First-principles data

At the r2SCAN meta-GGA level, orthorhombic NbO$_{7}$Y$_{3}$ in C222$_{1}$ shows a strain ε at the optimal simple lattice match with Si(001) of 3.7 %.
At the r2SCAN meta-GGA level, hexagonal FeGaMn in P6$_{3}$/mmc shows a strain ε at the optimal simple lattice match with Si(001) of 12.6 %.